First-principles data

With r2SCAN meta-GGA, we obtain for a V_O–2H complex near the interface of SiO2 on the polar GaN faces (2.5 Å into amorphous SiO2 from interface 1 (Ga face, (0001), of GaN)) (remark: one site in one model; not checked against measurements) a binding energy (positive if bound) relative to 2 free H atoms (charge 0 before and after) of 5.27 eV and a binding energy (positive if bound) relative to 2 free H atoms (Fermi level at the CBM of GaN) of 5.27 eV. With RPBE, we obtain for the complex formed by an Au dopant on a Ta site and a Ta vacancy defect (Au_Ta–Vac_Ta) in rock-salt tantalum carbide (in the most stable geometry along its diffusion pathway) (remark: a rival form or path lies close; not checked against measurements) a relaxation volume of 5.8 Å³. With rev-vdW-DF2, we obtain for the band of the torsion of OH bonded to Ga (5 modes per cell) on (10-10) surface of GaN with one OH group bonded to each outermost gallium and one hydrogen atom to each outermost nitrogen (1.0 nm² surface cell) a harmonic wavenumber (intensity-weighted mean) of 496 cm-1. With r2SCAN-D4//ωB97X-D3(BJ), we obtain for an intermediate of the gas-phase ligand exchange VOCl3 + AlH(CH3)2 → VH(O)Cl2 + Al(CH3)2Cl (singlet, with both the old and the new bonds, off the path) (remark: not checked against measurements) an enthalpy at 298 K relative to the separated reactants of -101.5 kJ/mol. With binary-encounter-Bethe (BEB) theory on G0W0 levels//ωB97X-D3(BJ), we obtain for gaseous Ti(OEt)3 (name: triethoxotitanium) (remark: not checked against measurements) an electron-impact ionization rate coefficient (Maxwellian electrons, kT = 2 eV) of 7.3e-16 m³/s, an electron-impact ionization rate coefficient (Maxwellian electrons, kT = 3 eV) of 5.5e-15 m³/s, an electron-impact ionization rate coefficient (Maxwellian electrons, kT = 5 eV) of 3.5e-14 m³/s and an electron-impact ionization rate coefficient (Maxwellian electrons, kT = 10 eV) of 1.8e-13 m³/s. Calculations on the recoil ejection of SiF from the surface of (0001) surface of β-Si3N4 bearing 6.0 F and 6.0 NH per nm² (E_recoil = 21.86 eV applied to SiF as a whole along the outward surface normal, 3 Si-N surface bonds, Si 1.28 Å below the topmost atom, 1.50 nm² cell, 0 K, single trajectory, desorbing fragment = kicked atoms and any ligands dragged along, minus those lost) with r2SCAN molecular dynamics yield a rise of the departing fragment (at 5.73 fs) of 0.53 Å, a rise of the departing fragment (at 11.63 fs) of 1.03 Å, a rise of the departing fragment (at 19.05 fs) of 1.56 Å, a rise of the departing fragment (at 27.44 fs) of 2.05 Å, a rise of the departing fragment (at 37.19 fs) of 2.51 Å and a rise of the departing fragment (at 52.19 fs) of 3.04 Å. Calculations on isolated Ti(ads) at step B (triangular microfacet) of Ir(111) with DFT (PBEsol) (remark: the same calculation in r2SCAN+rVV10 missed its lab check on metal adatoms) yield an adsorption energy at the step's foot, from the free atom (negative if bound) of -7.948 eV. With r2SCAN meta-GGA, we obtain for hafnium diffusion along the coincidence-site-lattice interface between iridium (111) and titanium-terminated TiN(111) (16:13 heterointerface supercell, azimuthal angle 13.9°, misfit strain of 0.8% and 0.8% accommodated in TiN) (remark: this method missed its lab check; an idealized interface; metastable, as the host can rebuild around the defect) an energy of the pair of substitutional Hf and a vacancy on Ir sites above the most stable state of Hf there of 0.89 eV. Calculations on the reaction O-SiH2(NHtBu)* + MeOH → O-SiH2(OMe)* + tBuNH2 (co-reactant's ligand exchange; following O-H* + SiH2(NHtBu)2 → O-SiH2(NHtBu)* + tBuNH2; the grafted Si is bonded to one O of the surface) on α-cristobalite SiO2(101) with 4.9 single silanols per nm² (1.63 nm² cell) with r2SCAN+rVV10 yield a length of the new Si-O bond in the product of 1.67 Å and a length of the new H-O bond in the product of 0.97 Å. Calculations on C on O's site with added H near the interface of amorphous Al2O3 on amorphous InGa3Zn2O8 (5.9 Å into the amorphous InGa3Zn2O8 from interface 1) with HISS (remark: one site in one model; the glass itself may hold the carrier; the passivant doesn't stay bonded at the defect; includes a wider rearrangement of the stack; an unsure charge correction; its depth differs with its charge; the same calculation in HSE06 missed its lab check) yield a transition level above valence band of amorphous InGa3Zn2O8 (+7/+5) of 3.58 eV. Calculations on the band of the skeletal bend at Ti bonded to three N and three O (mixed with the motion of the slab's own bonds; 4 modes per cell) on TiN(111), with a full layer of O in the places of the next N, and H on one O in three (0.9 nm² cell) with rev-vdW-DF2 (remark: such values missed their lab check in r2SCAN+rVV10; an idealized termination; less sure, as it couples to atoms that were held) yield a harmonic wavenumber (intensity-weighted mean) of 306 cm-1. Calculations on the complex formed by a N dopant on an O site and an In vacancy defect (N_O–Vac_In) in IGZO (InGaZnO4) (P2/m) (Ga and Zn ordered in rows, charge -1, spin 1/2, on the In site with 6 O at a mean 2.19 Å and the O site with 1 Ga and 3 In at a mean 2.15 Å, about C1 symmetry, nucleus: Zn with 4 O at 1.93 to 2.10 Å, 2.92 Å from the atom with the most spin) with HSE06 hybrid DFT (remark: this charge is never the stable one) yield a quadrupole coupling eQVzz/h of ⁶⁷Zn of 21.0 MHz, a field-gradient asymmetry η of 0.30, a net spin on the atom (in its Voronoi cell) of 0.001 electrons and a net d spin on the atom (in its PAW sphere) of 0.001 electrons. With HSE06 hybrid DFT, we obtain for an O vacancy near the Al2O3/In-terminated InP(001) interface (5.8 Å into the amorphous Al2O3 from interface 1, the upper cation-terminated (001) face of InP against Al2O3, at a site bonded to 3 Al) (remark: one site in one model; one charge is only metastable; a nearby site is lower; a lower state of another sort isn't counted; not converged with the cell's size; a lower structure may be missing; this method missed its lab check; includes rebonding) a vertical level above valence band of InP (charge +1 to +2) of 0.43 eV, a relaxation energy after the vertical transition (charge +1 to +2) of 2.05 eV and a mass-weighted displacement ΔQ between the charge states (+2/+1) of 20.8 amu^½ Å. Calculations on substitutional Mn on Al sites at the NiAl(110)/3C-SiC(111) interface (Si-terminated SiC) (interfacial solute density of one atom per 1.16 nm², 10:14 surface cells in coincidence at 10.9°, SiC side strained by 1.4% and -0.6%) with r2SCAN meta-GGA (remark: this method missed its lab check; an idealized interface, with no sites tried inside the SiC; may not be fully relaxed; includes a transfer of charge that parted faces wouldn't have) yield a Rice-Wang change in the work of separation per solute atom (negative if embrittling) (solute on the SiC fracture surface) of 1.94 eV and a change in the work of separation per area (solute on the SiC fracture surface) of 0.27 J/m². With r2SCAN+rVV10//rev-vdW-DF2, we obtain for the reaction CHCCHC* → CCHCC* + H* on Si-terminated HfSi(210) (axes b < c < a) (remark: not checked against measurements) a reaction energy (each species adsorbed separately) of 0.57 eV. Calculations on an O atom (bonded to 1 In and 4 Zn; 3.26 Å from the defect) at an O vacancy (charge 0; the missing O was bonded to 1 In and 3 Zn; nearest metals In at 1.7 Å, Zn at 1.8 Å, Zn at 2.1 Å, Zn at 2.5 Å and In at 3.3 Å) in amorphous In-Zn oxide (In:Zn = 1:3) with LAK on r2SCAN geometries (remark: such values missed their lab check; a learned potential made the glass; it may ionize in a larger cell) yield a quadrupole coupling C_Q of ¹⁷O of 2.80 MHz.